We ran harmonic transition-state theory on optB88-vdW//rev-vdW-DF2 on the reaction CH3OH* → CH3* + OH* on Rh(211) precovered with 1.7 (MeCp) per nm² (1.78 nm² cell) (remark: the same calculation in rev-vdW-DF2 missed its lab check on clean surfaces' barriers; the layer has a lower arrangement that the search missed; a lower path, on which other bonds change too, may exist) and found that its log10 of the forward rate constant in s⁻¹ (200 °C) is -3.3, its log10 of the forward rate constant in s⁻¹ (300 °C) is -0.5, its log10 of the forward rate constant in s⁻¹ (400 °C) is 1.5, its log10 of the backward rate constant in s⁻¹ (300 °C, per site at unit coverages) is -9.2 and its log10 of the reaction probability per collision from the gas (300 °C, if the layer doesn't block it) is -9.3.
We ran harmonic transition-state theory on optB88-vdW//rev-vdW-DF2 on dissociation of adsorbed NbF5 into NbF4* and F* on Si-terminated NbSi2(10-12) bearing 6.5 CH3 per nm² (1.53 nm² cell) (remark: the same calculation in rev-vdW-DF2 missed its lab check on clean surfaces' barriers; the surface itself rearranges; an adsorbed state may be short-lived; the layer rearranges into a higher form than its reference, and a lower one may exist; may include a further rebuilding of the surface; only an estimate, as no saddle converged; may be too fast, as any rise to the separated fragments isn't counted) and found that its log10 of the forward rate constant in s⁻¹ (200 °C) is -0.7, its log10 of the forward rate constant in s⁻¹ (300 °C) is 1.1 and its log10 of the forward rate constant in s⁻¹ (400 °C) is 2.3.
When the surface reaction CH2CC* → CHCC* + H* over η2-CuAl(001) (Al/Cu termination, b < c < a setting) is calculated with harmonic transition-state theory on rev-vdW-DF2 (remark: this method missed its lab check on barriers), the log10 of the forward rate constant in s⁻¹ (200 °C) is 1.7, the log10 of the forward rate constant in s⁻¹ (300 °C) is 3.7, the log10 of the forward rate constant in s⁻¹ (400 °C) is 5.2 and the log10 of the backward rate constant in s⁻¹ (300 °C, per site at unit coverages) is 7.3.
We ran harmonic transition-state theory on r2SCAN+rVV10//rev-vdW-DF2 on the reaction IrCp(CO)2* + O* → Ir(CO)2* + cyclo[CH(O)CHCHCHCH]* on Ir(211) precovered with 7.7 O per nm² (1.82 nm² cell) (remark: the same calculation in rev-vdW-DF2 missed its lab check on clean surfaces' barriers; an adsorbed state may be short-lived; a lower path, on which other bonds change too, may exist; only an estimate, as no saddle converged; may be too fast, as any rise to the separated fragments isn't counted) and found that its log10 of the forward rate constant in s⁻¹ (200 °C, per site at unit coverages) is -13.4, its log10 of the forward rate constant in s⁻¹ (300 °C, per site at unit coverages) is -8.7 and its log10 of the forward rate constant in s⁻¹ (400 °C, per site at unit coverages) is -5.4.